Simulation summary

HSE06 run on rhombohedral Cd4HgSSe4 (R3m), (0001) plane strained biaxially by -0.8% finished: volume per atom = 28.1 Å³/atom
r2SCAN run on orthorhombic Ag2C3Cs2Si (Pmm2) (remark: doubtful: the cell and its end members may not have kept one structure) finished: formation energy referenced to the P42/mmc phases of CsAgC2 and CsAgSi2 = 140.0 meV/atom
HSE12s run on BaSrAlGe (Amm2) finished: DOS near EF (about ±0.2 eV) = 0.423 states/eV per atom, average Fermi velocity = 3.430 10⁵ m/s
PBEsol run on tetragonal CaSe4SiTl2 (I-42m) finished: volume per atom = 26.7 Å³/atom